HSE06 hybrid DFT gives RhPdO2 [R-3m] a density of electronic states g(E) within roughly 0.2 eV on either side of the Fermi level of 0.090 states/eV per atom.
r2SCAN meta-GGA gives KAuO2 [Cmcm] a min. optical phonon freq. at Γ (imag. as negative) of 80.83 cm^-1, a κ<sub>l</sub>,avg (300 K) of 5.636 W m-1 K-1 and a mean κ<sub>lat</sub> of the monoisotopic crystal at T = 300 K of 5.650 W m-1 K-1.